r²SCAN+rVV10 run on TiCoGeSi [Pmn21, No. 31] finished: density of states within about 0.2 eV of the Fermi energy = 0.514 states/eV per atom
N12 run on SrRuGe3 [I4mm, No. 107] finished: density of states within about 0.2 eV of the Fermi energy = 0.583 states/eV per atom
DFT-PBEsol run on Mg3RhAg2 [P4/mmm], (101) surface, 9.1 Å film finished: density of states within about 0.2 eV of the Fermi energy = 0.373 states/eV per atom
DFT-HSE06 run on ScZrCoSi2 [C2/m] finished: density of states within about 0.2 eV of the Fermi energy = 0.305 states/eV per atom
DFT-r2SCAN run on MnIrCoAl [F-43m, No. 216], (110) face, 4.1 Å film finished: density of states within about 0.2 eV of the Fermi energy = 0.530 states/eV per atom, highest spin magnetic moment among all atomic sites = 4.192 μB
DFT-PBEsol run on MoFe4 [I4/m, No. 87] finished: density of states within about 0.2 eV of the Fermi energy = 0.732 states/eV per atom, spin polarisation of the electronic states near the Fermi level = 8.90 %, highest spin magnetic moment among all atomic sites = 2.183 μB
DFT-HSE06 run on MgAu2Bi [P4/mmm, No. 123], (110) face, 7.3 Å film finished: density of states within about 0.2 eV of the Fermi energy = 0.348 states/eV per atom
DFT-HSE06 run on CrNi2 [I4/mmm, No. 139], (001) face, 16.0 Å film finished: density of states within about 0.2 eV of the Fermi energy = 0.761 states/eV per atom
BLYP run on MgTiCuIn [P4mm, No. 99], (110) face, 10.7 Å film finished: density of states within about 0.2 eV of the Fermi energy = 0.983 states/eV per atom
DFT-PBEsol run on Zr2NiCu [P21/m, No. 11] finished: density of states within about 0.2 eV of the Fermi energy = 0.844 states/eV per atom, modulus of rigidity (Hill average) = 43.48 GPa, isotropic Young's modulus in the Voigt–Reuss–Hill (VRH) scheme = 117.8 GPa, polycrystalline Poisson's ratio ν (Hill average) = 0.355, v_L (polycrystal) = 5.029 km/s, shear sound speed (polycrystalline) = 2.387 km/s
HISS run on BaAg3Sb2 [C2/m, No. 12], (100) face, 7.9 Å film finished: density of states within about 0.2 eV of the Fermi energy = 0.141 states/eV per atom
DFT (LDA) run on Ni2Sn [P63/mmc, No. 194] finished: density of states within about 0.2 eV of the Fermi energy = 0.635 states/eV per atom
vdW-DF3-opt1 run on Ru2PtNiAl4 [P4/mmm], (110) surface, 8.5 Å film finished: density of states within about 0.2 eV of the Fermi energy = 0.469 states/eV per atom
r²SCAN+rVV10 run on MgLaPd2Al [P4/nmm, No. 129], (100) face, 10.7 Å film finished: density of states within about 0.2 eV of the Fermi energy = 0.583 states/eV per atom
optPBE-vdW run on Pd5Ag7 [C2/m, No. 12], (100) face, 19.3 Å film finished: density of states within about 0.2 eV of the Fermi energy = 0.399 states/eV per atom
DFT-HSE06 run on TiRuRhZn [F-43m, No. 216], (110) face, 10.6 Å film finished: density of states within about 0.2 eV of the Fermi energy = 0.355 states/eV per atom
DFT-r2SCAN run on SrPdP [P63/mmc, No. 194], (11-20) face, 4.1 Å film (remark: doubtful) finished: density of states within about 0.2 eV of the Fermi energy = 0.686 states/eV per atom
r²SCAN+SOC run on SrScHfPt2 [I-4m2, No. 119], (100) face, 4.5 Å film finished: density of states within about 0.2 eV of the Fermi energy = 0.969 states/eV per atom
DFT-r2SCAN run on Rh3Zn2Al [Cmmm, No. 65], (010) face, 12.6 Å film finished: density of states within about 0.2 eV of the Fermi energy = 0.401 states/eV per atom
DFT-PBEsol run on CaY2O2 [I4/mmm, No. 139], (100) face, 7.8 Å film (remark: doubtful) finished: density of states within about 0.2 eV of the Fermi energy = 0.716 states/eV per atom
DFT-PBEsol run on Pd2Au3In2, (100) thin film, about 9 Å thick (on the ordered crystal's own axes), with Sn for the outermost Pd (remark: doubtful) finished: density of states within about 0.2 eV of the Fermi energy = 0.406 states/eV per atom
DFT-HSE06 run on Sc5Sb4S [I4/mmm], (110) surface, 8.6 Å film finished: density of states within about 0.2 eV of the Fermi energy = 0.254 states/eV per atom
HSE12 run on YNb2Ru3 [P4/mmm, No. 123], (110) face, 8.9 Å film finished: density of states within about 0.2 eV of the Fermi energy = 0.493 states/eV per atom
DFT-r2SCAN run on ZrW4Mo5 [P4/mmm, No. 123], (110) face, 6.7 Å film (remark: doubtful) finished: density of states within about 0.2 eV of the Fermi energy = 0.952 states/eV per atom
DFT-HSE06 run on Y3CuAl3Si2 [P-62m], (10-10) surface, 17.8 Å film finished: density of states within about 0.2 eV of the Fermi energy = 0.327 states/eV per atom
DFT (LDA) run on VNi2Ga [Fm-3m, No. 225] finished: density of states within about 0.2 eV of the Fermi energy = 0.928 states/eV per atom, average Fermi velocity = 2.252 10⁵ m/s
DFT-PBEsol run on TaNiB [Cmcm], (001) surface, 9.1 Å film (remark: doubtful) finished: density of states within about 0.2 eV of the Fermi energy = 0.639 states/eV per atom
DFT-r2SCAN run on Pt3Ag5 [P4/mmm], (110) surface, 5.9 Å film finished: density of states within about 0.2 eV of the Fermi energy = 0.743 states/eV per atom
WC run on VNi2Al3 [P4/mmm, No. 123] finished: density of states within about 0.2 eV of the Fermi energy = 0.456 states/eV per atom
DFT-HSE06 run on Sc3TaNb2C6 [C2/m, No. 12], (010) face, 14.3 Å film finished: density of states within about 0.2 eV of the Fermi energy = 0.174 states/eV per atom
DFT-PBEsol run on Ta5Cu [C2/m], (110) surface, 9.6 Å film finished: density of states within about 0.2 eV of the Fermi energy = 0.904 states/eV per atom
DFT-HSE06 run on Ti4Nb2Mo, (001) thin film, about 12 Å thick ({11-20} on the underlying hexagonal axes) finished: density of states within about 0.2 eV of the Fermi energy = 0.959 states/eV per atom